Formula, Case, Functional, Mean coordination bond length ⟨Sn–N(amine)⟩ [angstrom], Average Sn–alcohol OH distance [angstrom], Average Sn–O(hydroxide) bond length [angstrom], Average Sn–Ow bond distance [angstrom], Number of solute–outer water hydrogen bonds with the solute as donor, Number of H-bonds accepted from outer-shell waters
[Sn(C₂H₇NO)(OH)(H₂O)]⁺(aq), "seesaw, singlet, ligand bound by 1 alcohol OH and 1 amine N, protonated at coordinated alcohol O; ligand, in any protonation state: ethanolamine", B3LYP-D4/C-PCM with 12 explicit outer waters, 2.344, 2.434, 2.115, 2.603, 6, 3